{"compound": "CO adsorbed on the Mo(110) surface with 8.9 preadsorbed CO per nm²", "system": "1.12 nm² cell", "method": "RPBE//rev-vdW-DF2", "remark": "the same calculation in rev-vdW-DF2 missed its lab check on clean surfaces", "adsorption energy (negative if bound) [eV]": -0.84, "change in adsorption energy from the clean surface (positive if weaker) [eV]": 0.61}
{"compound": "free-standing Hf0.5Zr0.5O2 slab (parent phase: polar orthorhombic Pca21, orientation: (111), cation layers: 3)", "system": "polar axis c, Hf and Zr in alternate planes, 1×2 cell, with 1 × (O²⁻ added on the positive face and O²⁻ taken off on the negative face) per 91 Å² cell", "method": "r2SCAN+rVV10", "remark": "not checked against measurements; the k-mesh can miss a band edge", "electron affinity (from the bulk band edge, polarization's positive face) [eV]": 2.77, "electron affinity (from the bulk band edge, polarization's negative face) [eV]": 2.61}
{"compound": "bare m-ZrO2(-111) surface", "system": "ordered monolayer of the alcohol C12H26O (R-OH → RO* + H*, R = dodecyl, H* on a surface anion), 2.25 molecules per nm², 1 per cell", "method": "r2SCAN+rVV10 on rev-vdW-DF2 geometries", "remark": "not checked against measurements", "reaction energy per molecule (from the uncoated surface and the gas, negative if favourable) [eV]": -2.48}
{"compound": "CH2CHCCH on Al/Rh-terminated RhAl(110)", "method": "rev-vdW-DF2", "remark": "this method missed its lab check on binding energies", "harmonic free energy of adsorption at 10 Pa (200 °C) [eV]": -0.93, "harmonic free energy of adsorption at 10 Pa (300 °C) [eV]": -0.63, "harmonic free energy of adsorption at 10 Pa (400 °C) [eV]": -0.33}